Computed values

AlCr2(1 1 0) surface (I4/mmm), AlCr2 termination above AlCr2 | r²SCAN | surface relaxation Δz of the outer Cr atoms (relative to the slab center, outward positive): 0.02 Å | surface relaxation Δz of the outer Al atoms (relative to the slab center, outward positive): 0.10 Å
tetragonal HfO3Sr(0 0 1) surface (I4/mcm), SrO termination above HfO2, from the bulk band edges | HSE06 | ionization potential: 5.09 eV
Ba3O6Y2 (I4/mmm), Zr_Y center | r²SCAN with HSE06 band edges | (1+/0) level relative to the valence band maximum: 3.48 eV | donor ionization energy (1+/0): 0.51 eV
Zr(PO4)F (C2/c), Al on Zr's site | r²SCAN with HSE06 band edges (remark: further charges may be stable) | unpaired electron number in the q = 0 state: 1 | unpaired electron number in the q = -1 state: 0.00
In3PdPt2Y3(10-10) surface (P-62m), a half layer of YPdIn termination above In | r²SCAN | E_vac − EF: 3.84 eV
ScSe1−xAsx (x = 0.267) (Fm-3m), configurationally random alloy | r²SCAN | atomic volume: 20.4 A^3/atom
AsGaInP(01-18) surface (R3m), InP termination above GaAs, from the bulk band edges | r²SCAN+rVV10 | electron affinity (EA): 4.46 eV
La2O2Te (I4/mmm) | r²SCAN | NN La–O separation: 2.39 Å | NN La–Te separation: 3.59 Å